Simulation summary

## m-ZrO2, Sc–Nb complex (Sc_Zr–Nb_Zr), charge -1, spin 1/2, about C1 symmetry, nucleus: Zr with 7 O at 2.04 to 2.29 Å, 3.41 Å from the atom with the most spin
hybrid DFT (HSE06) results
remark: hardly checked against measurements for such a metal; the isotropic part is numerically unsure by about 3 MHz; the isotropic part lacks core polarization
zirconium-91 principal hyperfine coupling (smallest in magnitude): -13.2 MHz
A(⁹¹Zr) principal value (middle in magnitude): -14.6 MHz
largest-magnitude principal value of the ⁹¹Zr hyperfine tensor: -15.8 MHz

## alpha-quartz SiO2, Li–N complex (Li_i–N_O), charge -1, spin 1/2, about C1 symmetry, nucleus: Si with 4 O at 1.60 to 1.62 Å, 3.14 Å from the atom with the most spin
DD-PBE0 on HSE06 geometries results
remark: this charge is never the stable one; the isotropic part lacks core polarization
A_iso(²⁹Si): -25.2 MHz
A_dip(²⁹Si) (A∥ = A_iso + 2A_dip): -1.33 MHz

## amorphous In-Ga mixed oxide with a molar In-to-Ga ratio of 3:1, O atom (bonded to 3 In and 1 Ga at 1.91 to 2.23 Å), defect-free quenched configuration #5
DFT (r2SCAN) results
remark: such values missed their lab check; a learned potential made the glass
¹⁷O quadrupolar coupling constant C_Q: -1.39 MHz
η (EFG): 0.54

## (0001) face of bare titanium, ordered monolayer of the carboxylic acid C13H26O2 (R-COOH → RCOO* + ½ H2, R = dodecyl)
rev-vdW-DF2 results
remark: not checked against measurements; r2SCAN+rVV10's magnetism here may be an artefact; a small difference, which magnifies errors; at one density or more, a carboxylate has bent over, and binds through its carbon too; at one density or more, without spin, though the layer may be magnetic
differential reaction energy per molecule from 3.85 to 4.49 molecules/nm² (negative = favorable): -5.7 eV
differential reaction energy per molecule from 4.49 to 5.39 molecules/nm² (negative = favorable): -3.6 eV

## added Hf atom in a-SiN:H (H content 20 at.%), average of the lowest-energy sites of the cells
r2SCAN+rVV10 on r2SCAN geometries results
remark: not checked against measurements; the glass is a bond-switching model
transition level ε(+4/+2) measured from the VBM: 0.32 eV
transition level ε(+2/0) measured from the VBM: 1.37 eV

## diamond cubic Si (space group Fd-3m, #227), substitutional Ir impurity (Ir_Si), total spin moment of 0 μB in the +1 charge state and 1 μB in the 0 charge state
DFT (r2SCAN) results
remark: the carrier changes its orbital on the way; such barriers missed their lab check, and real ones can be far lower
hole capture barrier from Marcus theory (initial charge state 0): 0.29 eV

## Si-O bond cleavage of SiF2-O in ring SiF2O(SiH2O) (strained-SiO2 cluster model) by H2O with H3PO4 assistance, in aqueous solution, 3 added explicit waters, c(etchant) = 1 mol/L, associative path instead of the lowest path located
ωB97M-V/SMD//B3LYP-D4 results
remark: this method missed its lab check; rough, as a constrained structure stands in for a saddle
Δ‡G at 25 °C (greatest increase from the reactants or any preceding local minimum): 29.7 kJ/mol

## reaction Ru(C2H5)Cp(CO)* → Ru(C2H5)(CO)* + (Cp)* on Ru(10-11)
harmonic transition-state theory on rev-vdW-DF2 results
remark: this method missed its lab check on barriers; only an estimate, as no saddle converged
log₁₀(k_−1/s⁻¹), reverse step, per site with θ = 1 for each reacting adsorbate, T = 300 °C: 8.1

## baddeleyite-type HfO2, Sn–Sn complex (Sn_Hf–Sn_Hf), energetically preferred configuration in each charge state
HSEsol results
remark: not checked against measurements
defect relaxation volume in charge state +1 at EF = E_VBM: 0.4 Å3
relaxation volume in charge state +1 with the Fermi level at the conduction band minimum: 2.2 Å3

## Al (space group Fm-3m, #225), randomly placed Ta atoms on Al sites, c = 5.8/100 per lattice site
DFT-PBEsol results
shortest Ta–Ta distance: 2.80 Å
closest Ta···Al contact: 2.73 Å
shortest Al–Al distance: 2.70 Å

## Si-N bond breaking by H2O (NH3-assisted, aqueous, Si3N4 cluster model Si(NHSiH3)F2-NHSiH3), plus 3 explicit H2O, etchant conc. 1 M, proceeding associatively
ωB97M-V/C-PCM//B3LYP-D4 results
remark: this method missed its lab check; ωB97M-V's Si-N barriers are far below those from measured etch rates
Δ‡G at 25 °C (greatest increase from the reactants or any preceding local minimum): 42.4 kJ/mol
log10 of the reaction rate per bond in 1/s from the Eyring equation at 25 °C with 1 M etchant: 5.4

## the product complex of the gas-phase ligand exchange RuCl2(CO)3 + Zn(C2H5)2 → Ru(C2H5)Cl(CO)3 + Zn(C2H5)Cl, singlet
ωB97M-V//ωB97X-D3(BJ) results
remark: not checked against measurements
ΔH(298 K) relative to separated reactants: -227.7 kJ/mol

## (2×1)-reconstructed Si0.5Ge0.5(100) surface with each dimer atom terminated by one fluorine atom, etch step (*Ge)(*Si)SiF2 + F2(g) → (*Ge)SiF3 + *SiF (F2 breaking the Si-Si back bond; once the site has reacted with 1 F2), at the Si coordinated before reaction to two F (1.59, 1.59 Å), one Si (2.34 Å) and one Ge (2.38 Å), the 2.34 Å bond breaking, 1.22 nm² cell
r2SCAN+rVV10 results
remark: one random arrangement of the alloy
shorter newly formed Si-F bond length in the product: 1.61 Å
r(Si-F), longer new bond, product: 1.64 Å

## reaction Rh(MeCp)(chd)(g) + 11/2 O3(g) → Rh(s) + C6H6(g) + 6 CO2(g) + 9/2 H2O(g), chd: 1,3-cyclohexadiene
ωB97M-V with measured sublimation enthalpies results
remark: this method missed its lab check
298 K reaction enthalpy: -47.06 eV

## gas-phase insertion ScCp2Cl + SiCl2 → Sc(SiCl3)Cp2
collision-limit rate theory on ωB97M-V//ωB97X-D3(BJ) results
remark: this method missed its lab check on rates; no saddle was found, and the real rate may be far lower; may be far slower at low pressure; the bond is only partly broken in the product
base-10 logarithm of an upper limit to the limiting high-pressure rate constant k∞ in cm³ molecule⁻¹ s⁻¹ at 100 °C: -9.6
base-10 logarithm of an upper limit to the limiting high-pressure rate constant k∞ in cm³ molecule⁻¹ s⁻¹ at 200 °C: -9.5
base-10 logarithm of an upper limit to the limiting high-pressure rate constant k∞ in cm³ molecule⁻¹ s⁻¹ at 300 °C: -9.5
base-10 logarithm of an upper limit to the limiting high-pressure rate constant k∞ in cm³ molecule⁻¹ s⁻¹ at 400 °C: -9.5

## HfSiO4 (space group I41/amd), F on O's site next to Ti on Hf's site, charge -1, Cs symmetry, local vibrational mode: the only one, mainly a stretch of Si-F, in a phonon gap
DFT (r2SCAN) results
fraction of the mode's kinetic energy localized on the defect's F atom: 0.54
mode KE fraction on one Si (1.64 Å from defect F): 0.38
tilt of the defect F atom's oscillation direction away from the c-axis: 63 °

## α-Ga2O3:Zr (R-3c) with Zr_Ga on 6.25% of Ga sites, 2.6×10²¹ cm⁻³, periodic charge-neutral doping, pristine r2SCAN lattice constants, SOC not included
TASK on r2SCAN geometries results
remark: the same calculation in HSE06 missed its lab check; dopant states pin the Fermi level, so the carrier count is an estimate
free-carrier optical mass for light polarised along c (rigid-band host, equal electron concentration): 0.532 m₀
optical effective mass normal to c of the undoped host at the same electron density in the rigid-band approximation: 0.497 m₀

## Si dangling bond (backed by three Si) with B in place of the Si near the interface of SiO2 on Si0.75Ge0.25(001) strained to Si, Si0.75Ge0.25 side of interface 2, d = 0.8 Å
hybrid DFT (HSE06) results
remark: one site in one model; not checked against measurements
passivation reaction energy (negative if exothermic) exchanging atoms with α-rhombohedral B and Si (Fermi level at mid-gap of Si0.75Ge0.25): 0.81 eV

## anatase TiO2 with 4 V for Ti and 1 Ti vacancy in 12 formula units, lowest arrangement found, stress-free, space group P1
r2SCAN+rVV10 results
remark: not checked against measurements
smallest of the lattice parameters a, b and c: 3.754 Å
second-longest unit-cell edge: 3.776 Å
length of the longest cell axis: 9.296 Å
volume per f.u.: 32.94 Å3
maximum atomic displacement from ideal positions: 0.38 Å

## the reaction cyclo[C(CH)CCCHCH(O)]* + O* → cyclo[C(CH)CCCCH(O)]* + OH* on Ir(100)
r2SCAN+rVV10//rev-vdW-DF2 results
remark: the same calculation in rev-vdW-DF2 missed its lab check
energy barrier measured from the isolated adsorbed reactants: 1.44 eV

## In2O3 in the amorphous state, O atom (bonded to 4 In; 3.09 Å from the defect) at an O vacancy with one H 3.8 Å away (charge -1; as H on metal; the missing O was bonded to 3 In; the metals nearest to the vacant site are In at 1.8 Å, In at 1.9 Å, In at 2.2 Å, In at 3.5 Å and In at 3.5 Å)
HSE06 on r2SCAN geometries results
remark: such values missed their lab check; a learned potential made the glass; it may ionize in a larger cell; metals trap two of the electrons, and in HSE06 such forms are almost never as stable as charge +1
¹⁷O quadrupolar coupling constant C_Q: -2.17 MHz

## amorphous In-Ga mixed oxide with a molar In-to-Ga ratio of 1:1, O atom (bonded to 1 In and 2 Ga; 2.91 Å from the defect) at an O vacancy (charge +2; the missing O was bonded to 3 In and 1 Ga; nearest metals In at 2.4 Å, In at 2.5 Å, Ga at 2.7 Å, In at 2.7 Å and Ga at 3.2 Å)
DFT (r2SCAN) results
remark: such values missed their lab check; a learned potential made the glass; the structure isn't a minimum in HSE06
¹⁷O quadrupolar coupling constant C_Q: 6.34 MHz
η (EFG): 0.20

## 2H-stacked MoS2 (P63/mmc) in which hafnium substitutes for 4.17% of the molybdenum atoms (impurity density 7.7×10²⁰ cm⁻³), layered bulk, neutral dopants in a periodic supercell, undoped r2SCAN+rVV10 lattice parameters, without SOC
LAK on r2SCAN+rVV10 geometries results
remark: not checked against measurements; its carriers just fill a band of the ordered array, and might be free in a random alloy
change in energy on doping of the lowest level arising from the conduction band edge splitting: -0.023 eV
spectral weight of the lowest level formed by splitting of the conduction band edge Ec: 25 %
energy of the second-lowest split conduction-band-edge level in the doped crystal relative to the undoped edge: 0.033 eV
CB-edge spectral weight in the 2nd-lowest split level: 33 %
energy change from undoped to doped crystal for the third-lowest sublevel of the conduction band minimum: 0.090 eV
SW of the third-lowest conduction-band-edge sublevel: 36 %

## adsorbed TaCl5 on clean GaN(10-10), intact molecule, surface coverage 1.01 nm^-2
ωB97M-V//r2SCAN+rVV10 results
remark: not checked against measurements; partly dissociated, with a bond stretched by over 18%
adsorbate binding energy Eb (more negative = stronger binding): -4.56 eV